Task: estimate the DFT (r2SCAN) result for YSc3Hf (P-1).
Answer: calculated energy band gap 0.0 eV

Task: estimate the DFT (r2SCAN) result for Y2Ir3Zn (R-3m).
Answer: elastic modulus c11 283 GPa, elastic modulus c12 123 GPa, elastic modulus c13 115 GPa, elastic modulus c33 284 GPa, elastic modulus c44 44.4 GPa and elastic modulus c14 12.1 GPa

Task: estimate the r2SCAN+rVV10 result for AgSe2 (C2/m, No. 12).
Answer: Re εr at 633 nm wavelength 0.52 and absorptive part ε2 of the complex permittivity for 633 nm light 11

Task: estimate the DFT (r2SCAN) result for LiNb(PO4)2 (C2/m, No. 12).
Answer: distance to the convex hull 46 meV per atom, cohesive energy 5.68 eV per atom and density 2.39 g cm⁻³

Task: estimate the r2SCAN+rVV10 result for CsRb2CaCl5 (Immm, No. 71).
Answer: Cs 5p orbital occupancy per atom 6.0, centre of gravity of the occupied Cs 5p states with respect to the top of the valence band -6.23 eV, Rb 4p orbital occupancy per atom 6.0, centre of gravity of the occupied Rb 4p states with respect to the top of the valence band -8.57 eV, Cl 3p orbital occupancy per atom 5.8 and centre of gravity of the occupied Cl 3p states with respect to the top of the valence band -0.89 eV

Q: What does r2SCAN+rVV10 give for Tm2YbSe4 (Pnma, No. 62)?
A: The N(EF) is 0.34 per eV per atom.

Q: What does DFT (r2SCAN) give for CaLa2Ir (R-3m, No. 166)?
A: The average QTAIM charge of Ca is -0.05 e, the average QTAIM charge of La is 1.01 e and the average QTAIM charge of Ir is -1.98 e.

Q: What does DFT (r2SCAN) give for Rh2CuSb (I4/mmm, No. 139)?
A: The Drude plasma energy ħΩ_p is 5.95 eV, the root-mean-square Fermi velocity is 7.84 ×10⁵ m/s, the ρλ is 11.3 ×10⁻¹⁶ Ω m², the min. plasma freq. is 5.11 eV, the largest intraband plasma frequency is 7.34 eV and the product of resistivity and electron mean free path along the most favourable axis is 7.47 ×10⁻¹⁶ Ω m².

Task: estimate the DFT (r2SCAN) result for Pd2AuAs (Cmcm).
Answer: volume-normalised absorption cross-section of a small spherical particle in water over 400–700 nm 18 μm²/μm³ and volume-normalised absorption cross-section of a small spherical particle in water over 700–1350 nm 5.0 μm²/μm³

Task: estimate the DFT (r2SCAN) result for EuYCuSeS2 (Cmcm, No. 63).
Answer: opposite-spin valence band edge below the VBM 1.22 eV and absolute difference between majority- and minority-spin CBM energies 0.05 eV

Task: estimate the r2SCAN+rVV10 result for NaB6C6N12H30I (R-3).
Answer: N–H nearest-neighbor distance 1.02 Å, C–N nearest-neighbor distance 1.16 Å, B–H nearest-neighbor distance 1.21 Å, Na–N nearest-neighbor distance 2.43 Å and H–I nearest-neighbor distance 2.67 Å

Q: What does DFT (r2SCAN) give for ErFe4Al8 (I4/mmm, No. 139)?
A: The bulk elastic modulus is 121 GPa.

Q: What does r2SCAN+rVV10 give for La6AsP2Te3 (C2/m, No. 12)?
A: The E_form is -1.9 eV per atom.

Task: estimate the r2SCAN+rVV10 shifted to the HSE06 gap result for RbAs2S4 (P-1, No. 2).
Answer: principal refractive index at 589 nm (29° from b) 2.44, n(589 nm) at 42° from the a axis 3.09 and principal index of refraction at λ = 589 nm with vibration direction 32° from c 3.23

Task: estimate the r2SCAN shifted to the HSE06 gap result for Li3Tb2SbS6 (C2/m, No. 12) (remark: 4f levels left out).
Answer: direct optical absorption onset E_onset at 1 μm⁻¹ 3.13 eV, calculated onset energy in excess of the band gap Eg 0.56 eV, direct optical absorption onset E_onset at 10 μm⁻¹ 3.26 eV, α_dir(589 nm) 0.00 per μm and ideal solar conversion efficiency of a 0.5 micron thick PV cell without phonon-assisted absorption 3.1 %

Q: What does r2SCAN+U give for AgCoIrF6 (P-31c, No. 163)?
A: The average electron effective mass is 0.56 m₀.

Q: What does DFT (r2SCAN) give for Zr2Se2S (C2/m, No. 12)?
A: The average Bader volume of Zr is 13.9 Å3, the average Bader volume of Se is 28.8 Å3 and the average Bader volume of S is 26.0 Å3.

Q: What does DFT (r2SCAN) give for CuAlAsO (P4/nmm, No. 129)?
A: The wavelength of the reflectance dip is 620 nm and the reflectance at the dip minimum is 48 %.

Task: estimate the DFT (r2SCAN) result for Gd3Mn2C6 (P6_3/m, No. 176).
Answer: magnetization 1.46 T and spin polarization of the density of states at the Fermi level 10 %

Task: estimate the DFT (r2SCAN) result for MgMnPd6 (P4/mmm, No. 123).
Answer: V/N 15 Å³ per atom

Q: What does DFT (r2SCAN) give for La2Pd3PtSn2 (P3m1)?
A: The width of the energy range where the principal components of Re ε differ in sign is 0.00 eV and the avg. Im ε_inter for λ from 800 to 2500 nm is 18.

Q: What does DFT (r2SCAN) give for Ca2Ir2Zn (C2/c, No. 15)?
A: The absolute value of the spin moment μS at the Ir site (SOC included) is 0.21 μB and the net μ_spin (SOC) is 0.43 μB per formula unit.

Task: estimate the hybrid DFT (HSE06) result for CsH3P2O6 (P-1, No. 2).
Answer: calculated smallest valence-to-conduction band separation at the same k-point 7.34 eV and calculated Eg (with SOC) 7.28 eV

Q: What does r2SCAN+U give for Bi2NiCoO6 (P21/c)?
A: The Co 3d orbital occupancy per atom is 7.1, the barycentre of the filled part of the Co 3d band referenced to the Fermi energy is -2.99 eV, the O 2p orbital occupancy per atom is 5.0 and the barycentre of the filled part of the O 2p band referenced to the Fermi energy is -3.43 eV.